{"formula": "4H-SiC", "sg": "P6_3mc", "case": "defect pair of Mg substituting for Si and a native C interstitial, in its lowest form at each charge", "xc": "HSE06", "remark": "not checked against measurements", "lowest principal value of the defect elastic dipole, q = -2, Fermi energy at the valence-band maximum (expansion positive) [eV]": 15.4, "intermediate principal value of the elastic dipole tensor (positive = expansive) for charge state -2, Fermi level at the VBM [eV]": 29.7, "largest principal value of the elastic dipole tensor in charge state -2 with the Fermi level at the VBM (positive for lattice expansion) [eV]": 34.1}
{"formula": "c-Si", "case": "defect pair of S at a substitutional site and interstitial C, in its lowest form at each charge", "xc": "HSE06", "lowest principal value of the defect elastic dipole, q = +1, Fermi energy at the valence-band maximum (expansion positive) [eV]": -3.9, "intermediate principal value of the elastic dipole tensor (positive = expansive) for charge state +1, Fermi level at the VBM [eV]": 1.0, "largest principal value of the elastic dipole tensor in charge state +1 with the Fermi level at the VBM (positive for lattice expansion) [eV]": 14.1}
{"formula": "wurtzite GaN", "case": "defect pair of B substituting for Ga and a Ga monovacancy, in its lowest form at each charge", "xc": "HSE06", "remark": "not checked against measurements", "lowest principal value of the defect elastic dipole, q = -1, Fermi energy at the valence-band maximum (expansion positive) [eV]": -16.0, "intermediate principal value of the elastic dipole tensor (positive = expansive) for charge state -1, Fermi level at the VBM [eV]": -11.5, "largest principal value of the elastic dipole tensor in charge state -1 with the Fermi level at the VBM (positive for lattice expansion) [eV]": -9.3}
{"formula": "HfO2", "sg": "Pca21", "case": "Si on Hf's site next to Ta on Hf's site, in its lowest form at each charge", "xc": "r2SCAN", "remark": "not checked against measurements", "lowest principal value of the defect elastic dipole, q = -1, Fermi energy at the valence-band maximum (expansion positive) [eV]": -4.2, "intermediate principal value of the elastic dipole tensor (positive = expansive) for charge state -1, Fermi level at the VBM [eV]": 6.9, "largest principal value of the elastic dipole tensor in charge state -1 with the Fermi level at the VBM (positive for lattice expansion) [eV]": 7.9}
{"formula": "alpha-quartz SiO2", "sg": "P3_221", "case": "defect pair of S substituting for O and interstitial F, in its lowest form at each charge", "xc": "r2SCAN", "remark": "not checked against measurements", "lowest principal value of the defect elastic dipole, q = +1, Fermi energy at the valence-band maximum (expansion positive) [eV]": 2.8, "intermediate principal value of the elastic dipole tensor (positive = expansive) for charge state +1, Fermi level at the VBM [eV]": 4.9, "largest principal value of the elastic dipole tensor in charge state +1 with the Fermi level at the VBM (positive for lattice expansion) [eV]": 10.6}